Compound; Space group; Theory; Remark; TiVO4–TiTaO4 mixing energy (P21/m endmembers as reference) [meV per atom]
O8TaTi2V; Pmm2, orthorhombic; PBE; doubtful: it includes the strain energy of another functional's geometry; -46.54